## diamond cubic Si [Fd-3m], (001) surface, 13.6 Å film, hydrogen-capped
LDA results
surface energy relative to the bulk and H2 molecules: 0.167 J/m²

## MgCdSTe (112̄0) surface [R3m], 8.6 Å film
r²SCAN results
remark: doubtful: it includes the strain energy of another functional's geometry
surface energy: 0.33 J/m2